With HSE, we obtain for the Al–Al complex (Al$_{Hf}$–Al$_{Zr}$) in hafnium zirconium oxide (HfZrO$_4$) (Pc) (polar orthorhombic phase, Hf and Zr in alternate (001) planes, charge -1, spin 1/2, about C1 symmetry, nucleus: O with 2 Hf at 2.00 to 2.19 Å and 1 Zr at 2.14 Å, 2.69 Å from the atom with the most spin) (remark: this charge is never the stable one) a principal component of A(¹⁷O) with the smallest absolute value of -1.13 MHz, a ¹⁷O A-tensor eigenvalue of intermediate magnitude of -1.29 MHz, a principal component of A(¹⁷O) with the largest absolute value of -27.2 MHz and a core-polarisation term of the isotropic ¹⁷O HFCC of 7.13 MHz.
Calculations on the Ba–vacancy complex (Ba$_{Hf}$–V$_{O}$) in monoclinic HfO$_2$ (charge +1, spin 1/2, on the O site with 3 Hf at a mean 2.08 Å, about C1 symmetry, nucleus: O with 3 Hf at 2.05 to 2.18 Å and 1 O at 2.31 Å, 2.31 Å from the atom with the most spin) with HSE (remark: this charge is never the stable one) yield a principal component of A(¹⁷O) with the smallest absolute value of -1.44 MHz, a ¹⁷O A-tensor eigenvalue of intermediate magnitude of -2.26 MHz, a principal component of A(¹⁷O) with the largest absolute value of -117 MHz and a core-polarisation term of the isotropic ¹⁷O HFCC of 32.7 MHz.
With HSE, we obtain for the Ge–K complex (Ge$_{Si}$–K$_{i}$) in α-quartz SiO$_2$ (P3$_2$21) (charge 0, spin 1/2, about C1 symmetry, nucleus: O with 1 Si at 1.60 Å, 1 Ge at 1.86 Å and 1 K at 2.46 Å, 1.86 Å from the atom with the most spin) (remark: this charge is never the stable one) a principal component of A(¹⁷O) with the smallest absolute value of -45.4 MHz, a ¹⁷O A-tensor eigenvalue of intermediate magnitude of -45.5 MHz, a principal component of A(¹⁷O) with the largest absolute value of -65.7 MHz and a core-polarisation term of the isotropic ¹⁷O HFCC of 4.39 MHz.
With HSE, we obtain for the C–Ca complex (C$_{Al}$–Ca$_{Al}$) in corundum (Al$_2$O$_3$) (charge -3, spin 1/2, about C1 symmetry, nucleus: O with 3 Al at 1.75 to 1.83 Å, 2.4 Å from the atom with the most spin) a principal component of A(¹⁷O) with the smallest absolute value of -43.0 MHz, a ¹⁷O A-tensor eigenvalue of intermediate magnitude of -43.1 MHz, a principal component of A(¹⁷O) with the largest absolute value of -73.2 MHz and a core-polarisation term of the isotropic ¹⁷O HFCC of 7.29 MHz.
Calculations on the Nb–F complex (Nb$_{Zr}$–F$_{i}$) in monoclinic ZrO$_2$ (charge -2, spin 1, about C1 symmetry, nucleus: O with 2 Zr at 2.04 to 2.10 Å, 1 Nb at 2.18 Å and 1 F at 2.30 Å, 2.18 Å from the atom with the most spin) with HSE yield a principal component of A(¹⁷O) with the smallest absolute value of 0.47 MHz, a ¹⁷O A-tensor eigenvalue of intermediate magnitude of -1.81 MHz, a principal component of A(¹⁷O) with the largest absolute value of 3.47 MHz and a core-polarisation term of the isotropic ¹⁷O HFCC of 0.72 MHz.